Relaxed structures from a DFT study of As substituting for Si at the coincidence interface of Si-terminated NiSi2(111) with Si-terminated 3C-SiC(111)

They can include metastable forms and reference structures, such as a clean host or a free molecule. Learned potentials proposed many of the starting structures, and made any amorphous part.

A periodic cell (AsC52Ni36Si123), relaxed in r2SCAN with the first 53 atoms held:
212
Lattice="11.424 0 0 -5.712 9.8935 0 0 0 22.908" pbc="T T T"
Ni 3.898 2.085 0.01
Ni 7.672 2.325 0.01
Ni 5.577 5.473 0.01
Ni 0.246 2.235 0.47
Ni -3.891 8.561 0.47
Ni 3.656 8.981 0.47
Ni -1.801 5.4 0.63
Ni 1.938 5.625 0.63
Ni -0.126 8.751 0.63
Si 2.005 0.93 0.915
Si 9.618 1.262 0.915
Si 5.524 7.69 0.915
Si 5.745 1.11 0.989
Si 3.809 4.361 0.989
Si 7.593 4.412 0.989
Si 0.129 4.414 1.189
Si -1.945 7.572 1.189
Si 1.827 7.79 1.189
Si -5.708 9.89 19.834
Si 3.042 0.821 20.099
Si 6.178 1.5 20.095
Si 9.194 2.215 20.099
Si 0.776 2.957 20.073
Si 3.931 3.791 20.095
Si 7.038 4.592 20.095
Si -1.379 5.365 20.126
Si 1.758 6.009 20.126
Si 4.911 6.846 20.099
Si -3.531 7.741 20.073
Si -0.368 8.403 20.126
Si 2.766 9.079 20.073
C 9.785 0.465 20.57
C 1.231 1.185 20.57
C 6.131 8.233 20.57
C 4.431 2.074 20.747
C 7.415 2.792 20.747
C -1.005 3.548 20.674
C 2.133 4.172 20.678
C 5.301 5.017 20.747
C -3.157 5.958 20.678
C 0.004 6.592 20.711
C 3.144 7.24 20.674
C -2.128 8.987 20.674
C 1.035 9.646 20.678
Si -5.708 9.89 22.236
Si 5.716 3.294 22.285
Si -1.512 3.404 22.504
Si 1.989 3.573 22.499
Si -3.604 6.383 22.499
Si 3.522 6.873 22.504
Si -1.999 9.499 22.504
Si 1.626 9.821 22.499
Si 0.004 6.592 22.613
Si 3.83 2.172 2.428
Si 7.629 2.223 2.428
Si 5.686 5.488 2.427
Si 0.046 2.2 2.691
Si -3.823 8.751 2.691
Si 3.784 8.825 2.691
Si -1.866 5.47 2.821
Si 1.908 5.534 2.821
Si -0.034 8.77 2.822
Ni 5.735 1.137 3.34
Ni 3.838 4.351 3.34
Ni 7.57 4.387 3.34
Ni 1.995 1.093 3.37
Ni 9.479 1.172 3.37
Ni 5.668 7.613 3.369
Ni 0.037 4.379 3.56
Ni -1.931 7.665 3.559
Ni 1.899 7.725 3.561
Si 5.714 3.291 4.106
Si 5.713 9.887 4.052
Si 7.614 0.037 4.202
Si -1.907 3.315 4.198
Si 1.946 3.273 4.203
Si 3.792 6.573 4.198
Si 7.581 6.564 4.201
Si -1.879 9.88 4.198
Si 0.002 6.59 4.309
Si 1.927 1.103 5.733
Si 5.699 1.105 5.684
Si 9.508 1.11 5.733
Si 3.827 4.404 5.683
Si 7.622 4.375 5.683
Si 5.713 7.672 5.733
Si 0.032 4.376 5.853
Si -1.928 7.676 5.853
Si 1.909 7.724 5.854
Ni -5.708 9.891 6.31
Ni 5.717 3.295 6.401
Ni 7.561 0.014 6.54
Ni -1.878 3.311 6.523
Ni 1.953 3.336 6.54
Ni 7.635 6.533 6.539
Ni 3.788 6.603 6.523
Ni -1.897 9.863 6.523
Ni 0.004 6.592 6.611
Si 3.841 2.18 7.169
Si 7.618 2.226 7.169
Si 5.689 5.474 7.168
Si 0.046 2.112 7.312
Si -3.899 8.794 7.311
Si 3.861 8.868 7.312
Si -1.917 5.453 7.396
Si 1.951 5.496 7.396
Si -0.022 8.824 7.397
Si 5.716 3.295 8.751
Si 7.51 0.026 8.908
Si -1.8 3.281 8.871
Si 1.989 3.375 8.907
Si 7.651 6.482 8.907
Si 3.773 6.686 8.871
Si -1.96 9.811 8.871
As 0.005 6.593 9.031
Ni 3.873 2.166 9.374
Ni 7.615 2.264 9.374
Ni 5.661 5.456 9.373
Ni 0.162 2.178 9.604
Ni -3.897 8.662 9.604
Ni 3.746 8.936 9.605
Ni -1.821 5.342 9.91
Ni 2.001 5.634 9.908
Ni -0.166 8.8 9.91
Si 2.175 1.03 10.316
Si 5.758 1.207 10.287
Si 9.445 1.359 10.316
Si 3.887 4.302 10.287
Si 7.504 4.376 10.287
Si 5.526 7.493 10.316
Si -5.708 9.889 10.316
Si 0.219 4.249 10.503
Si -2.131 7.579 10.502
Si 1.923 7.948 10.503
Si -1.35 5.31 12.435
Si 1.793 6.062 12.434
Si -0.429 8.408 12.434
Si 2.993 0.824 12.588
Si 6.115 1.493 12.596
Si 9.218 2.171 12.588
Si 0.8 3.122 12.6
Si 3.957 3.85 12.596
Si 7.078 4.54 12.597
Si 4.94 6.888 12.588
Si -3.398 7.639 12.6
Si 2.614 9.016 12.599
Si -5.707 9.89 12.651
C 0.004 6.593 13.051
C 9.642 0.412 13.217
C 1.258 1.337 13.217
C 4.361 2.058 13.175
C 7.465 2.739 13.175
C -0.966 3.532 13.18
C 2.19 4.324 13.187
C 5.324 5.087 13.175
C -3.053 5.835 13.187
C 3.141 7.282 13.181
C 6.251 8.135 13.217
C -2.16 8.963 13.18
C 0.878 9.619 13.187
Si 0.004 6.592 15.002
Si 9.651 0.462 15.093
Si 1.296 1.304 15.093
Si 4.379 2.041 15.085
Si 7.471 2.764 15.085
Si -0.92 3.551 15.065
Si 2.188 4.322 15.081
Si 5.299 5.079 15.085
Si -3.053 5.837 15.081
Si 3.101 7.313 15.065
Si 6.203 8.118 15.093
Si -2.168 8.914 15.065
Si 0.879 9.618 15.08
C 4.847 0.267 15.698
C 7.904 0.986 15.698
C -0.479 1.781 15.657
C 2.623 2.555 15.698
C 5.716 3.295 15.688
C 8.774 4.055 15.698
C 0.416 4.822 15.662
C 3.529 5.562 15.698
C 6.622 6.343 15.698
C -1.734 7.121 15.662
C 1.332 7.834 15.662
C 4.413 8.58 15.657
C -3.921 9.416 15.657
Si -0.476 1.777 17.532
Si 4.414 8.584 17.532
Si -3.926 9.415 17.532
Si 4.841 0.262 17.594
Si 7.91 0.981 17.589
Si 2.616 2.552 17.589
Si 5.716 3.295 17.593
Si 8.78 4.053 17.594
Si 0.413 4.82 17.577
Si 3.527 5.569 17.594
Si 6.623 6.351 17.589
Si -1.735 7.124 17.577
Si 1.334 7.833 17.577
C -5.708 9.89 18.008
C 3.086 0.797 18.19
C 6.154 1.515 18.205
C 9.194 2.265 18.19
C 0.825 3.036 18.169
C 3.956 3.805 18.205
C 7.038 4.563 18.205
C -1.34 5.343 18.21
C 1.757 6.053 18.21
C 4.869 6.821 18.19
C -3.487 7.659 18.169
C -0.406 8.38 18.21
C 2.673 9.082 18.169

A periodic cell (AsC52Ni36Si123), relaxed in r2SCAN with the first 53 atoms held:
212
Lattice="11.424 0 0 -5.712 9.8935 0 0 0 22.908" pbc="T T T"
Ni 3.898 2.085 0.01
Ni 7.672 2.325 0.01
Ni 5.577 5.473 0.01
Ni 0.246 2.235 0.47
Ni -3.891 8.561 0.47
Ni 3.656 8.981 0.47
Ni -1.801 5.4 0.63
Ni 1.938 5.625 0.63
Ni -0.126 8.751 0.63
Si 2.005 0.93 0.915
Si 9.618 1.262 0.915
Si 5.524 7.69 0.915
Si 5.745 1.11 0.989
Si 3.809 4.361 0.989
Si 7.593 4.412 0.989
Si 0.129 4.414 1.189
Si -1.945 7.572 1.189
Si 1.827 7.79 1.189
Si -5.708 9.89 19.834
Si 3.042 0.821 20.099
Si 6.178 1.5 20.095
Si 9.194 2.215 20.099
Si 0.776 2.957 20.073
Si 3.931 3.791 20.095
Si 7.038 4.592 20.095
Si -1.379 5.365 20.126
Si 1.758 6.009 20.126
Si 4.911 6.846 20.099
Si -3.531 7.741 20.073
Si -0.368 8.403 20.126
Si 2.766 9.079 20.073
C 9.785 0.465 20.57
C 1.231 1.185 20.57
C 6.131 8.233 20.57
C 4.431 2.074 20.747
C 7.415 2.792 20.747
C -1.005 3.548 20.674
C 2.133 4.172 20.678
C 5.301 5.017 20.747
C -3.157 5.958 20.678
C 0.004 6.592 20.711
C 3.144 7.24 20.674
C -2.128 8.987 20.674
C 1.035 9.646 20.678
Si -5.708 9.89 22.236
Si 5.716 3.294 22.285
Si -1.512 3.404 22.504
Si 1.989 3.573 22.499
Si -3.604 6.383 22.499
Si 3.522 6.873 22.504
Si -1.999 9.499 22.504
Si 1.626 9.821 22.499
Si 0.004 6.592 22.613
Si 3.814 2.198 2.429
Si 7.609 2.249 2.425
Si 5.665 5.519 2.426
Si 0.023 2.237 2.697
Si -3.852 8.789 2.688
Si 3.749 8.87 2.687
Si -1.892 5.502 2.82
Si 1.881 5.566 2.823
Si -0.06 8.805 2.817
Ni 5.715 1.171 3.338
Ni 3.814 4.387 3.338
Ni 7.543 4.419 3.335
Ni 1.974 1.129 3.374
Ni 9.45 1.206 3.371
Ni 5.621 7.664 3.352
Ni -1.961 7.702 3.546
Ni 0.008 4.419 3.57
Ni 1.873 7.763 3.555
Si 11.397 0.042 4.065
Si 5.684 3.323 4.1
Si 7.531 6.613 4.149
Si 3.809 0.025 4.2
Si 7.586 0.072 4.208
Si 1.919 3.315 4.209
Si 9.488 3.35 4.196
Si 3.759 6.612 4.2
Si -0.025 6.633 4.303
Si 1.895 1.177 5.747
Si 5.667 1.16 5.682
Si 9.457 1.178 5.735
Si 7.577 4.444 5.674
Si 3.785 4.468 5.685
Si 5.635 7.763 5.709
Si -1.979 7.74 5.83
Si 1.854 7.788 5.844
Si -0.012 4.441 5.867
Ni -0.043 0.088 6.334
Ni 5.678 3.357 6.39
Ni 3.792 0.014 6.532
Ni -1.933 3.381 6.52
Ni 1.914 3.42 6.522
Ni 7.54 6.635 6.451
Ni 3.725 6.675 6.534
Ni 7.51 0.058 6.553
Ni -0.05 6.67 6.625
Si 5.638 5.54 7.137
Si 3.823 2.226 7.163
Si 7.569 2.287 7.16
Si -1.992 5.573 7.269
Si -3.946 8.864 7.287
Si 3.824 8.94 7.315
Si -0.032 2.196 7.374
Si 1.849 5.643 7.428
Si -0.064 8.841 7.449
Si 5.687 3.364 8.746
Si 7.473 6.628 8.803
Si 7.483 0.109 8.899
Si -1.827 3.387 8.883
Si 3.676 6.803 8.888
Si -2.008 9.867 8.871
As 1.971 3.494 8.967
Si -0.093 6.672 8.977
Ni 5.545 5.536 9.34
Ni 3.883 2.193 9.395
Ni 7.599 2.337 9.364
Ni -2.046 5.565 9.521
Ni -3.97 8.781 9.576
Ni 3.73 9.053 9.611
Ni -0.199 8.81 9.878
Ni 0.172 2.424 9.977
Ni 1.854 5.809 9.951
Si 7.426 4.482 10.23
Si -0.026 0.106 10.35
Si 5.752 1.254 10.29
Si 3.859 4.411 10.317
Si 5.485 7.568 10.312
Si 2.174 1.074 10.404
Si 9.427 1.477 10.352
Si -2.18 7.662 10.399
Si -0.155 4.653 10.5
Si 1.88 8.038 10.466
Si 1.793 6.04 12.425
Si -0.413 8.404 12.446
Si 0.799 2.992 12.52
Si 3.007 0.792 12.624
Si 6.125 1.488 12.6
Si 9.221 2.161 12.62
Si 3.955 3.833 12.592
Si 7.101 4.532 12.572
Si -1.235 5.254 12.557
Si 4.946 6.879 12.578
Si -3.365 7.614 12.578
Si 2.615 9.007 12.595
Si 5.728 9.862 12.672
C 2.161 4.274 13.135
C 0.04 6.607 13.101
C 9.648 0.393 13.227
C 4.369 2.046 13.181
C 7.472 2.738 13.177
C -0.921 3.471 13.215
C 5.337 5.075 13.161
C -2.997 5.806 13.159
C 3.143 7.267 13.166
C 6.274 8.102 13.21
C -2.141 8.932 13.185
C 0.887 9.618 13.193
C 1.276 1.276 13.264
Si 0.026 6.594 15.028
Si 9.659 0.445 15.1
Si 1.306 1.274 15.118
Si 4.387 2.031 15.09
Si 7.478 2.758 15.087
Si -0.894 3.517 15.086
Si 2.179 4.293 15.053
Si 5.308 5.065 15.074
Si -3.031 5.819 15.073
Si 3.108 7.299 15.056
Si 6.219 8.097 15.09
Si -2.156 8.892 15.074
Si 0.889 9.613 15.086
C 4.854 0.255 15.7
C 7.911 0.979 15.701
C -0.467 1.754 15.679
C 2.629 2.54 15.7
C 5.724 3.285 15.69
C 8.791 4.04 15.697
C 0.427 4.81 15.667
C 3.529 5.54 15.675
C 6.639 6.323 15.689
C -1.722 7.106 15.671
C 1.348 7.831 15.675
C 4.425 8.56 15.654
C -3.908 9.39 15.669
Si -0.47 1.762 17.543
Si 4.421 8.572 17.53
Si -3.92 9.4 17.539
Si 4.845 0.254 17.596
Si 7.915 0.976 17.591
Si 2.621 2.544 17.59
Si 5.721 3.288 17.593
Si 8.788 4.045 17.594
Si 0.423 4.811 17.58
Si 3.529 5.557 17.582
Si 6.63 6.338 17.585
Si -1.73 7.114 17.583
Si 1.344 7.829 17.583
C -5.702 9.876 18.012
C 3.09 0.789 18.191
C 6.157 1.51 18.205
C 9.199 2.258 18.193
C 0.83 3.028 18.172
C 3.96 3.798 18.204
C 7.044 4.555 18.204
C -1.333 5.336 18.211
C 1.764 6.048 18.21
C 4.873 6.809 18.183
C -3.482 7.647 18.173
C -0.401 8.374 18.212
C 2.681 9.078 18.172

A periodic cell (AsC52Ni36Si123), relaxed in r2SCAN with the first 53 atoms held:
212
Lattice="11.424 0 0 -5.712 9.8935 0 0 0 22.908" pbc="T T T"
Ni 3.898 2.085 0.01
Ni 7.672 2.325 0.01
Ni 5.577 5.473 0.01
Ni 0.246 2.235 0.47
Ni -3.891 8.561 0.47
Ni 3.656 8.981 0.47
Ni -1.801 5.4 0.63
Ni 1.938 5.625 0.63
Ni -0.126 8.751 0.63
Si 2.005 0.93 0.915
Si 9.618 1.262 0.915
Si 5.524 7.69 0.915
Si 5.745 1.11 0.989
Si 3.809 4.361 0.989
Si 7.593 4.412 0.989
Si 0.129 4.414 1.189
Si -1.945 7.572 1.189
Si 1.827 7.79 1.189
Si -5.708 9.89 19.834
Si 3.042 0.821 20.099
Si 6.178 1.5 20.095
Si 9.194 2.215 20.099
Si 0.776 2.957 20.073
Si 3.931 3.791 20.095
Si 7.038 4.592 20.095
Si -1.379 5.365 20.126
Si 1.758 6.009 20.126
Si 4.911 6.846 20.099
Si -3.531 7.741 20.073
Si -0.368 8.403 20.126
Si 2.766 9.079 20.073
C 9.785 0.465 20.57
C 1.231 1.185 20.57
C 6.131 8.233 20.57
C 4.431 2.074 20.747
C 7.415 2.792 20.747
C -1.005 3.548 20.674
C 2.133 4.172 20.678
C 5.301 5.017 20.747
C -3.157 5.958 20.678
C 0.004 6.592 20.711
C 3.144 7.24 20.674
C -2.128 8.987 20.674
C 1.035 9.646 20.678
Si -5.708 9.89 22.236
Si 5.716 3.294 22.285
Si -1.512 3.404 22.504
Si 1.989 3.573 22.499
Si -3.604 6.383 22.499
Si 3.522 6.873 22.504
Si -1.999 9.499 22.504
Si 1.626 9.821 22.499
Si 0.004 6.592 22.613
Si 3.829 2.173 2.429
Si 7.63 2.222 2.429
Si 5.687 5.489 2.428
Si 0.046 2.201 2.694
Si -3.822 8.751 2.694
Si 3.785 8.825 2.694
Si -1.865 5.471 2.821
Si 1.908 5.535 2.821
Si -0.033 8.769 2.822
Ni 5.734 1.138 3.338
Ni 3.839 4.353 3.338
Ni 7.57 4.387 3.338
Ni 1.997 1.097 3.38
Ni 9.475 1.173 3.381
Ni 5.67 7.61 3.38
Ni 0.037 4.384 3.563
Ni -1.927 7.665 3.562
Ni 1.897 7.724 3.564
Si 5.714 3.291 4.088
Si 5.713 9.888 4.056
Si 7.608 0.034 4.208
Si -1.906 3.32 4.202
Si 1.946 3.281 4.209
Si 3.788 6.573 4.203
Si 7.588 6.561 4.208
Si -1.876 9.877 4.203
Si 0.002 6.59 4.324
Si 1.921 1.101 5.735
Si 5.694 1.097 5.685
Si 9.513 1.107 5.736
Si 3.823 4.413 5.685
Si 7.632 4.377 5.685
Si 5.713 7.679 5.736
Si 0.033 4.388 5.854
Si -1.918 7.671 5.854
Si 1.899 7.72 5.855
Ni -5.709 9.891 6.322
Ni 5.717 3.296 6.362
Ni -1.863 3.329 6.535
Ni 3.766 6.608 6.536
Ni -1.889 9.843 6.535
Ni 1.946 3.365 6.553
Ni -3.759 6.527 6.553
Ni 1.828 9.887 6.553
Ni 0.005 6.593 6.662
Si 3.8 2.158 7.138
Si 7.659 2.203 7.137
Si 5.691 5.522 7.136
Si 0.053 2.114 7.322
Si -3.9 8.789 7.321
Si 3.856 8.874 7.323
Si -1.868 5.475 7.448
Si 1.908 5.528 7.446
Si -0.028 8.772 7.448
As 5.715 3.295 8.737
Si 7.515 0.032 8.905
Si -1.785 3.287 8.874
Si 1.989 3.365 8.904
Si 7.642 6.485 8.904
Si 3.76 6.698 8.874
Si -1.965 9.794 8.873
Si 0.004 6.592 9.015
Ni 3.865 2.145 9.374
Ni 7.636 2.267 9.373
Ni 5.646 5.473 9.372
Ni 0.168 2.189 9.628
Ni -3.892 8.65 9.628
Ni 3.73 8.938 9.632
Ni -1.772 5.375 9.872
Ni 1.947 5.659 9.868
Ni -0.163 8.739 9.872
Si 2.175 1.026 10.323
Si 5.751 1.129 10.31
Si 9.448 1.362 10.324
Si 3.823 4.346 10.309
Si 7.573 4.409 10.309
Si 5.521 7.495 10.323
Si -5.709 9.89 10.314
Si 0.203 4.299 10.467
Si -2.082 7.566 10.467
Si 1.886 7.907 10.468
Si -1.348 5.308 12.432
Si 1.794 6.066 12.431
Si -0.431 8.407 12.43
Si 2.992 0.826 12.587
Si 6.116 1.491 12.602
Si 9.217 2.169 12.588
Si 0.792 3.127 12.583
Si 3.955 3.851 12.602
Si 7.08 4.542 12.602
Si 4.942 6.889 12.587
Si -3.39 7.643 12.583
Si 2.614 9.007 12.581
Si -5.707 9.891 12.648
C 0.004 6.593 13.047
C 9.64 0.408 13.212
C 1.256 1.341 13.212
C 4.362 2.06 13.173
C 7.464 2.738 13.173
C -0.968 3.531 13.175
C 2.184 4.324 13.18
C 5.325 5.086 13.173
C -3.05 5.84 13.181
C 3.143 7.281 13.175
C 6.256 8.135 13.212
C -2.16 8.965 13.175
C 0.881 9.614 13.18
Si 0.004 6.593 15
Si 9.65 0.46 15.089
Si 1.295 1.306 15.089
Si 4.38 2.041 15.085
Si 7.471 2.763 15.086
Si -0.92 3.55 15.061
Si 2.185 4.322 15.077
Si 5.3 5.079 15.085
Si -3.052 5.84 15.078
Si 3.102 7.313 15.061
Si 6.205 8.119 15.089
Si -2.168 8.915 15.061
Si 0.882 9.616 15.077
C 4.848 0.266 15.693
C 7.904 0.985 15.696
C -0.48 1.78 15.654
C 2.623 2.556 15.696
C 5.716 3.295 15.688
C 8.773 4.057 15.694
C 0.415 4.822 15.659
C 3.528 5.561 15.694
C 6.623 6.343 15.696
C -1.733 7.122 15.659
C 1.332 7.832 15.659
C 4.414 8.579 15.654
C -3.92 9.418 15.654
Si -0.476 1.777 17.53
Si 4.415 8.584 17.53
Si -3.926 9.416 17.53
Si 4.841 0.262 17.592
Si 7.91 0.981 17.588
Si 2.616 2.552 17.588
Si 5.716 3.295 17.594
Si 8.78 4.053 17.592
Si 0.413 4.82 17.576
Si 3.527 5.569 17.592
Si 6.623 6.351 17.588
Si -1.735 7.125 17.576
Si 1.335 7.833 17.576
C -5.708 9.89 18.006
C 3.086 0.797 18.188
C 6.154 1.515 18.203
C 9.194 2.266 18.188
C 0.825 3.036 18.168
C 3.956 3.805 18.204
C 7.038 4.563 18.203
C -1.34 5.344 18.208
C 1.757 6.053 18.208
C 4.868 6.821 18.188
C -3.486 7.66 18.168
C -0.405 8.38 18.208
C 2.674 9.082 18.168

A slab (AsC52Ni36Si123, net moment 1.9 μB), relaxed in r2SCAN with the first 53 atoms held:
212
Lattice="11.424 0 0 -5.712 9.8935 0 0 0 33.66" pbc="T T F"
Si -5.708 9.89 13.763
Si 3.042 0.821 14.028
Si 6.178 1.5 14.024
Si 9.194 2.215 14.028
Si 0.776 2.957 14.002
Si 3.931 3.791 14.024
Si 7.038 4.592 14.024
Si 4.911 6.846 14.028
Si -3.531 7.741 14.002
Si 2.766 9.078 14.002
Si -1.379 5.365 14.056
Si 1.758 6.009 14.056
Si -0.368 8.403 14.056
C 9.785 0.465 14.499
C 1.231 1.185 14.499
C 6.131 8.232 14.499
C -1.005 3.548 14.603
C 2.133 4.172 14.607
C -3.157 5.958 14.607
C 0.004 6.592 14.64
C 3.144 7.24 14.603
C -2.128 8.987 14.603
C 1.035 9.646 14.607
C 4.431 2.074 14.676
C 7.415 2.792 14.676
C 5.301 5.017 14.676
Si 5.716 3.294 16.214
Si -5.708 9.89 16.165
Si -1.512 3.404 16.433
Si 1.989 3.573 16.428
Si -3.604 6.382 16.428
Si 3.522 6.873 16.433
Si -1.999 9.499 16.433
Si 1.626 9.821 16.428
Si 0.004 6.592 16.542
Ni 3.898 2.085 16.847
Ni 7.672 2.324 16.847
Ni 5.577 5.473 16.847
Ni 0.246 2.234 17.307
Ni -3.891 8.561 17.307
Ni 3.656 8.981 17.307
Ni -1.802 5.4 17.468
Ni 1.938 5.625 17.468
Ni -0.126 8.751 17.468
Si 2.005 0.93 17.752
Si 5.745 1.109 17.826
Si 9.618 1.262 17.752
Si 3.809 4.361 17.826
Si 7.593 4.412 17.826
Si 5.524 7.69 17.752
Si 0.129 4.414 18.026
Si -1.945 7.572 18.026
Si 1.827 7.79 18.026
As 4.852 0.263 4.652
Si 3.223 0.719 6.494
Si 6.053 1.418 6.512
Si 9.22 2.271 6.474
Si 0.899 3.052 6.469
Si 7.023 4.55 6.502
Si -1.321 5.343 6.47
Si 1.758 6.096 6.483
Si 4.838 6.838 6.508
Si -3.489 7.609 6.539
Si -0.462 8.506 6.491
Si 2.62 9.128 6.543
Si -5.694 9.884 6.476
Si 3.958 3.784 6.562
C 1.381 1.256 6.988
C 7.43 2.739 7.024
C -0.878 3.554 7.045
C -0.01 6.65 7.009
C 9.676 0.499 7.065
C 2.194 4.322 7.094
C 5.277 5.065 7.108
C -3.074 5.819 7.09
C 3.076 7.347 7.085
C 6.163 8.111 7.074
C 4.392 2.044 7.213
C -2.199 8.856 7.186
C 0.904 9.625 7.207
Si 1.343 1.269 8.939
Si 9.67 0.496 8.969
Si 7.458 2.765 8.976
Si -0.882 3.555 8.951
Si 2.191 4.318 8.999
Si 5.282 5.069 9.014
Si -3.066 5.828 8.997
Si -0.003 6.613 8.966
Si 3.075 7.34 8.988
Si 6.165 8.115 8.978
Si -2.19 8.866 9.04
Si 4.392 2.038 9.069
Si 0.896 9.623 9.062
C -0.435 1.782 9.53
C 7.921 1.004 9.618
C 2.622 2.546 9.618
C 5.724 3.297 9.636
C 8.785 4.044 9.583
C 0.425 4.831 9.584
C 3.518 5.574 9.614
C 6.607 6.343 9.606
C -1.745 7.095 9.623
C 1.325 7.839 9.627
C 4.396 8.602 9.561
C -3.94 9.397 9.572
C 4.84 0.247 9.652
Si -0.458 1.778 11.429
Si 4.408 8.595 11.445
Si 4.838 0.254 11.536
Si 7.921 0.992 11.512
Si 2.61 2.547 11.512
Si 5.724 3.297 11.528
Si 8.786 4.047 11.501
Si 0.416 4.82 11.505
Si 3.523 5.573 11.516
Si 6.617 6.353 11.506
Si -1.742 7.111 11.523
Si 1.333 7.833 11.526
Si -3.939 9.412 11.451
C 0 0 11.932
C 3.079 0.793 12.118
C 6.158 1.513 12.135
C 9.209 2.267 12.106
C 0.827 3.036 12.094
C 3.954 3.805 12.128
C 7.045 4.566 12.128
C -1.339 5.335 12.14
C 1.757 6.052 12.145
C 4.864 6.827 12.11
C -3.494 7.658 12.098
C 2.673 9.088 12.099
C -0.41 8.373 12.151
Si 3.837 2.169 19.269
Si 7.633 2.229 19.27
Si 5.684 5.487 19.272
Si 0.054 2.202 19.526
Si -3.818 8.746 19.529
Si 3.783 8.83 19.529
Si -1.874 5.47 19.663
Si 1.921 5.53 19.663
Si -0.028 8.785 19.666
Ni 1.984 1.081 20.194
Ni 5.745 1.16 20.195
Ni 9.502 1.175 20.193
Ni 3.851 4.338 20.185
Ni 7.554 4.389 20.186
Ni 5.663 7.636 20.205
Ni 0.036 4.371 20.381
Ni -1.935 7.675 20.398
Ni 1.913 7.73 20.397
Si 0.004 0 20.927
Si 3.842 0.013 21.033
Si 7.631 0.058 21.03
Si 1.954 3.262 21.028
Si 9.495 3.319 21.031
Si 3.809 6.556 21.043
Si 7.565 6.57 21.04
Si 5.716 3.3 21.051
Si 0.004 6.591 21.102
Si 1.95 1.104 22.55
Si 5.729 1.137 22.566
Si 9.504 1.129 22.551
Si 3.844 4.368 22.551
Si 7.585 4.385 22.552
Si 5.706 7.664 22.57
Si 0.016 4.389 22.659
Si -1.906 7.697 22.679
Si 1.916 7.71 22.679
Ni 0.007 0.007 23.247
Ni 3.835 0.017 23.346
Ni 7.623 0.03 23.35
Ni 9.502 3.317 23.347
Ni 1.937 3.292 23.35
Ni 5.718 3.307 23.391
Ni 0.008 6.593 23.4
Ni 3.815 6.56 23.366
Ni 7.602 6.572 23.369
Si 0.003 2.2 24.1
Si -3.797 8.808 24.115
Si 3.81 8.803 24.114
Si 3.836 2.19 24.182
Si 7.603 2.202 24.183
Si -1.909 5.499 24.168
Si 1.91 5.481 24.168
Si 5.711 5.474 24.209
Si 0.014 8.825 24.162
Si -1.904 3.312 25.718
Si 1.916 3.305 25.718
Si 3.819 6.581 25.739
Si 7.609 6.584 25.739
Si -5.707 9.892 25.66
Si 3.857 0.034 25.787
Si 7.584 0.037 25.787
Si 5.717 3.27 25.808
Si 0.007 6.588 25.753
Ni 0.003 2.191 26.373
Ni 3.766 2.231 26.412
Ni 7.671 2.236 26.414
Ni -1.905 5.499 26.447
Ni 1.913 5.493 26.447
Ni 0.008 8.748 26.386
Ni -3.822 8.792 26.365
Ni 3.834 8.789 26.364
Ni 5.715 5.518 26.475
Si 1.925 1.092 27.109
Si 9.508 1.091 27.11
Si 0.002 4.382 27.101
Si -1.899 7.733 27.123
Si 1.91 7.729 27.122
Si 5.718 7.716 27.103
Si 3.828 4.374 27.175
Si 7.604 4.38 27.176
